First-principles data

[r2SCAN meta-GGA] Y4Ru3Rh in Pmmm: interband ε2 (3 eV) = 9.3, interband ε2 (5 eV) = 10
[r2SCAN meta-GGA] KPb2OsO6 in P21/c: states at Fermi level with spin-orbit coupling = 0.18 per eV per atom